{"formula": "Sc2AsTe", "sg": "#12", "xc": "r²SCAN", "lattice parameter along the a axis [Å]": 6.895, "unit-cell parameter b [Å]": 3.981, "lattice parameter c [Å]": 7.071, "D_calc [g/cc]": 5.292, "mean nearest-neighbour distance [Å]": 2.777, "mean Sc–neighbor distance (6 nearest neighbors) [Å]": 2.849}
{"formula": "(1 0 0)-oriented SrCa2Cu9 surface", "sg": "#12", "case": "slab thickness = 4.2 Å", "xc": "HISS", "remark": "doubtful: it includes the strain energy of another functional's geometry", "γ_surf [J/m²]": 0.84}
{"formula": "CoCrAs2", "sg": "Pmn21", "case": "(100) surface, 5.2 Å film", "xc": "HSE06", "net spin moment [Bohr magnetons per atom]": 1.08}
{"formula": "Mg3ZnN", "sg": "#221", "xc": "GGA-PBEsol", "enthalpy of formation [eV atom⁻¹]": -0.34}
{"formula": "(0 0 1)-oriented PtAu4Ag4 surface", "sg": "#139", "case": "slab thickness = 8.2 Å", "xc": "HSEsol", "computed electronic band gap [eV]": 0.00}
{"formula": "GaAl3P4", "sg": "#38", "xc": "r²SCAN", "lattice parameter along the a axis [Å]": 3.867, "unit-cell parameter b [Å]": 7.733, "lattice parameter c [Å]": 10.93}
{"formula": "RhAl3", "sg": "#194", "xc": "r²SCAN", "density of states within about 0.2 eV of the Fermi energy [states/eV per atom]": 0.170}
{"formula": "Mn5Si3-type Y5Si3", "case": "Ca_Y (15-fold site), doped with 10% calcium", "xc": "optB88-vdW", "density of states within about 0.4 eV of the Fermi energy [states/eV per atom]": 0.626}